First-principles data

Formula, Symmetry, Method, Remark, Energy of mixing from Mg4SnS3Te2 and Mg4SnSe3Te2 in the R3m structure [meV/atom]
Mg4SnSe2STe2, Pm, SevenNet-0 (machine-learned potential), -, 3.042
Mg4SnSeS2Te2, No. 6, WC, doubtful: it includes the strain energy of another functional's geometry, 1.817